DFT results

Formula & Case & Theory & Remark & O 1s XPS binding energy referred to the vacuum level of the surface before adsorption and calibrated to a single measured peak [eV] & ΔE$_{B}$(O 1s) relative to the substrate line [eV] \\
\hline
α-cristobalite SiO$_{2}$(101) surface with 4.9 single silanol groups per nm² & O atom (in a molecule with no bond to the surface; bonded to H and C; accepting an H bond from O, donating an H bond to O) of intact adsorbed hexafluoroacetylacetone (enol), coverage 0.61 per nm² & PBEsol ΔSCF on r²SCAN+rVV10 geometries & its lab check passed, but had no case like this & 540.43 & 2.49 \\